Ga4ZnCo2Ge [Pm] / rev-vdW-DF2 / calculated band gap 0.0 eV
KHf4Ta2N9 [P-1] / DFT (r2SCAN) / energy of formation -1.5 eV per atom
LiMg11Zn4Te16 [I-42m], (101) surface / DFT (r2SCAN) / surface energy 0.4 J/m²
Lu7Zr8N16 [R-3m] / DFT-PBEsol / energy of formation -1.9 eV per atom